Simulation summary

- Hf4BN3 (space group Pm-3m, No. 221), Sn at infinite dilution: r2SCAN ΔH_sol(Sn on B site) 6.90 eV, solution energy of Sn on the B site at saturation 7.60 eV, Sn_B defect relaxation volume ΔV_rel 19.5 Å3